Calculated properties

Ba₇Y₃O₂ in Cmmm; DFT (PBEsol); mean density of states in a window of roughly ±0.4 eV centred on E_F: 1.489 states/eV per atom; modulus of rigidity (Hill average): 12.13 GPa; Hill Young's modulus E_H: 30.99 GPa; Poisson's ratio ν_H in the Hill approximation: 0.277; longitudinal sound velocity v_l (polycrystalline): 2.825 km/s; aggregate shear-wave velocity V_S: 1.568 km/s
Hf3Sc3CoSb2 in P-62m; PET-OMat-S (machine-learned potential); V/N: 21.5 Å³/atom
SrGa2As2 in P63/mmc; PET-OMat-S (machine-learned potential); V/N: 25.2 Å³/atom
TaMo2B2 in P4/mbm, +2.4% biaxial strain in the (001) plane; DFT (PBEsol); theoretical VBM–CBM gap: 0.00 eV
PtCu in C2/m; DFT (PBEsol); theoretical VBM–CBM gap: 0.00 eV
Cs2CuNiCl6 in P-3m1, on the lattice of Rb2CuNiCl6; WC; net magnetic moment μ: 0.10 μB per atom
CsPbCO3H in P-6m2, at 3 GPa; DFT (PBEsol); V/N: 16.4 Å³/atom
Cd₃ZnSTe₃ in R3m; r²SCANh; theoretical lowest direct bandgap: 1.226 eV; median ħω of optical transitions: 5.384 eV
Cd₂SSe in R3̄m; PBEsol+D3; enthalpy of formation: -0.63 eV per atom
Zn₅CdGeO₈ in Immm; DFT (PBEsol); median ħω of optical transitions: 7.545 eV
MgSnZnSe₃ in P3m1; HSE06 hybrid DFT (remark: doubtful: it includes the strain energy of another functional's geometry); enthalpy of formation: -0.74 eV per atom
Zn₃In₂Se₆ in R3; MS2; theoretical lowest direct bandgap: 1.306 eV